Computed values

The (11-20) facet of rhombohedral Ni2Co3 (R-3m) (4.9 Å film) was studied in DFT-r2SCAN, where its density of states N(E) averaged over approximately EF ± 0.2 eV equals 0.816 states/eV per atom, its spin polarisation in the vicinity of the Fermi level equals -65.01 % and its highest spin magnetic moment among all atomic sites equals 2.073 μ_B.
The (110) facet of rutile VO2 (P42/mnm) (9.6 Å film) was studied in DFT-HSE06, where its density of states N(E) averaged over approximately EF ± 0.2 eV equals 0.084 states/eV per atom, its spin polarisation in the vicinity of the Fermi level equals 100 % and its highest spin magnetic moment among all atomic sites equals 1.433 μ_B.
The (10-10) facet of hexagonal Ga3Zn6Sr2 (P-62m) (6.7 Å film) was studied in DFT-PBEsol (remark: doubtful), where its density of states N(E) averaged over approximately EF ± 0.2 eV equals 0.502 states/eV per atom.
Within DFT-PBEsol, the (110) surface of Ti4Fe5Ga (P4/mmm) (8.2 Å film) is found to have a density of states N(E) averaged over approximately EF ± 0.2 eV of 0.966 states/eV per atom, a spin polarisation in the vicinity of the Fermi level of -47.34 % and a highest spin magnetic moment among all atomic sites of 1.548 μ_B.
The (100) facet of monoclinic NiPd2VGe2 (P21/m) (6.2 Å film) was studied in r2SCAN+rVV10, where its density of states N(E) averaged over approximately EF ± 0.2 eV equals 0.716 states/eV per atom.
The (11-20) facet of trigonal Al2AgAu2Ca (P-3m1) (8.9 Å film) was studied in r2SCAN+SOC, where its density of states N(E) averaged over approximately EF ± 0.2 eV equals 0.396 states/eV per atom.
A (100) surface slab of AlMoSb (about 9 Å thick, with Tl for the outermost Al) was studied in DFT (LDA), where its density of states N(E) averaged over approximately EF ± 0.2 eV equals 0.724 states/eV per atom.
A sheet of Zr3TiTe8 (R-3m) (1 layer) was studied in HSE06+D3(BJ) (remark: doubtful), where its density of states N(E) averaged over approximately EF ± 0.2 eV equals 0.145 states/eV per atom.
Within AM05, the (110) facet of cubic InTi3 (Fm-3m) (9.3 Å film) (remark: doubtful: the cells may differ in a second way, such as a distortion that only some of them made, so their differences needn't come from the stated change) is found to have a density of states N(E) averaged over approximately EF ± 0.2 eV of 1.290 states/eV per atom, a spin polarisation in the vicinity of the Fermi level of 6.86 % and a highest spin magnetic moment among all atomic sites of 0.846 μ_B.
Within r2SCAN+D3(BJ)-ATM, the (100) surface of NbSiC2 (Pmn21) (7.9 Å film) is found to have a density of states N(E) averaged over approximately EF ± 0.2 eV of 0.345 states/eV per atom.
Within DFT (LDA), the (100) surface of Zr3SnN (Cmcm) (5.1 Å film) is found to have a density of states N(E) averaged over approximately EF ± 0.2 eV of 0.847 states/eV per atom.
Within BEEF-vdW, tetragonal Ag3Au4Pd (I4/mmm) is found to have a density of states N(E) averaged over approximately EF ± 0.2 eV of 0.309 states/eV per atom.
The (100) facet of tetragonal MoTi4C4 (I4/m) (10.1 Å film) was studied in DFT-PBEsol, where its density of states N(E) averaged over approximately EF ± 0.2 eV equals 0.468 states/eV per atom.
Within optB88-vdW, a (110) film of AuBi (about 10 Å thick, with Ag for the outermost Au) is found to have a density of states N(E) averaged over approximately EF ± 0.2 eV of 0.588 states/eV per atom.
orthorhombic ordered Ta0.5Nb0.5Mo (Cmm2) was studied in OFR2, where its density of states N(E) averaged over approximately EF ± 0.2 eV equals 0.706 states/eV per atom and its Fermi-surface average of vF equals 5.732 10⁵ m/s.
Within DFT-r2SCAN, MgNiSn2 (Cmmm) is found to have a density of states N(E) averaged over approximately EF ± 0.2 eV of 0.309 states/eV per atom and a Fermi-surface average of vF of 7.508 10⁵ m/s.
Within WC, tetragonal Rh8Ru (I4/mmm) is found to have a density of states N(E) averaged over approximately EF ± 0.2 eV of 1.130 states/eV per atom.
A (001) surface slab of Al4MoTi (about 12 Å thick ({001} on the underlying tetragonal axes), with Ni for the outermost Ti) was studied in DFT-r2SCAN, where its density of states N(E) averaged over approximately EF ± 0.2 eV equals 0.601 states/eV per atom.
The (101) surface of Ti4CoBi2 (I4/mcm) (10.9 Å film) was studied in vdW-DF3-opt1, where its density of states N(E) averaged over approximately EF ± 0.2 eV equals 1.122 states/eV per atom.
Within LDA+SOC, monoclinic PdCo4Mn (P2/m) is found to have a density of states N(E) averaged over approximately EF ± 0.2 eV of 1.199 states/eV per atom, a highest spin magnetic moment among all atomic sites of 2.627 μ_B and a largest absolute orbital contribution to an atom's magnetic moment of 0.077 μ_B.
orthorhombic Al3Cu2CoZrHf2 (Amm2) was studied in SOGGA, where its density of states N(E) averaged over approximately EF ± 0.2 eV equals 0.717 states/eV per atom.
The (100) surface of Mg5In (Amm2) (8.1 Å film) was studied in DFT-r2SCAN (remark: doubtful), where its density of states N(E) averaged over approximately EF ± 0.2 eV equals 0.340 states/eV per atom.
The (100) facet of orthorhombic Mo2W4Nb (Fmm2) (7.9 Å film) was studied in DFT-r2SCAN, where its density of states N(E) averaged over approximately EF ± 0.2 eV equals 0.818 states/eV per atom.
The (110) facet of monoclinic NiPS (P21/c) (7.7 Å film) was studied in DFT-HSE06, where its density of states N(E) averaged over approximately EF ± 0.2 eV equals 0.169 states/eV per atom.